Calculated properties

compound	space group	method	remark	magnetization M [Bohr magnetons per atom]
Ga3LuO6	I41/acd	r2SCAN	-	0.00
olivine MnMgSiO4	-	r2SCAN+U+rVV10	-	0.00
Mg4V3O7	R-3	HSE06	-	0.00
SnGeO	C2/m	r2SCAN+rVV10	-	0.00
Al4RhCoFe2	R-3m	PBEsol	-	0.00
MoIr2O7	P21/c	r2SCAN+rVV10	-	0.00
MoGeBi	P-4m2	r2SCAN+rVV10	-	0.00
Sc4B3Bi	C2/m	r2SCAN	the magnetic order is undecided	0.00
Sc2Ni3O6	C2/m	r2SCAN+U	-	0.00
Ti5ScN6	C2/m	r2SCAN	-	0.00
AuLuTe2	R-3m	r2SCAN	-	0.00
Au2Mn2Te	C2/m	r2SCAN+rVV10	-	0.00
VCrCoCaSe6	P1	r2SCAN	the magnetic order is undecided	0.42
Ni3O4	Cmmm	r2SCAN	-	0.00
Sr6O14	C2/m	r2SCAN	the magnetic order is undecided	0.05
Ti2CaTe5	P-1	r2SCAN	-	0.00